| Formula | Space group | Case | Theory | Result |
|---|---|---|---|---|
| Cd3S2Te | Cm | - | r²SCAN | a-axis length 15.97 angstrom; unit-cell parameter b 4.326 angstrom; lattice parameter c 10.22 angstrom |
| Ge5S2Se2Te | Cm | - | PBEsol | a-axis length 13.41 angstrom; unit-cell parameter b 3.919 angstrom; lattice parameter c 9.543 angstrom |
| ZnVO3 | P-1 | - | HSE06 | a-axis length 5.360 angstrom; unit-cell parameter b 5.505 angstrom; lattice parameter c 5.806 angstrom; theoretical density 3.934 g/cm3; avg. NN distance rNN 1.807 angstrom; shortest interatomic contact 1.688 angstrom |
| ordered TaSi0.5Ge0.5 | No. 25 | - | r²SCAN | a-axis length 3.260 angstrom; unit-cell parameter b 4.014 angstrom; lattice parameter c 4.997 angstrom |
| Mg2HgZnSe4 | Cm | - | HSE06 | a-axis length 7.273 angstrom; unit-cell parameter b 4.199 angstrom; lattice parameter c 13.97 angstrom; theoretical density 4.984 g/cm3; avg. NN distance rNN 2.550 angstrom; Hg–neighbour distance averaged over the 4 closest atoms 2.643 angstrom |
| Sr5Cu3 | No. 69 | Ag at the Cu position (Ag_Cu) (site 3 of 3), 1/12 substitution | r²SCAN | a-axis length 11.53 angstrom; unit-cell parameter b 11.56 angstrom; lattice parameter c 15.98 angstrom; mean shortest interatomic distance from the doping site 2.622 angstrom; volume change per atom 0.825 % |
| Sr3Cu2Zn2Sb4 | No. 164 | Cd at the Cu position (Cd_Cu), 1/8 substitution | r²SCAN | a-axis length 4.552 angstrom; lattice parameter c 16.48 angstrom; average distance from the dopant site to its 3 nearest neighbors 2.770 angstrom; volume change per atom 1.146 % |
| RaCa2Sb2 | No. 164 | Sn at the Sb position (Sn_Sb), 1/12 substitution | r²SCAN | a-axis length 5.243 angstrom; lattice parameter c 8.559 angstrom; average distance from the dopant site to its 4 nearest neighbors 3.211 angstrom; volume change per atom 0.351 % |
| KCeSiS4 | No. 4 | P at the S position (P_S) (site 2 of 4), with 12.5% phosphorus | PBEsol | a-axis length 6.336 angstrom; unit-cell parameter b 6.470 angstrom; lattice parameter c 8.711 angstrom; mean shortest interatomic distance from the doping site 2.175 angstrom; volume change per atom -2.275 % |
| Y3FeAg | - | (010)-oriented film, thickness t ≈ 8 Å (ordered-cell indices) | PBEsol | a-axis length 8.157 angstrom; unit-cell parameter b 8.218 angstrom; avg. NN distance rNN 2.590 angstrom; distance between the outermost atomic planes 5.874 angstrom |
| ScAl2B3N6 | No. 8 | - | PBEsol | a-axis length 11.03 angstrom; unit-cell parameter b 2.862 angstrom; lattice parameter c 6.646 angstrom; ∠(a, c) of the conventional cell 104.9 deg |
| La5NiTe2 | No. 55 | - | r²SCAN | a-axis length 8.306 angstrom; unit-cell parameter b 12.85 angstrom; lattice parameter c 4.634 angstrom; theoretical density 6.770 g/cm3; avg. NN distance rNN 2.991 angstrom; shortest interatomic contact 2.688 angstrom |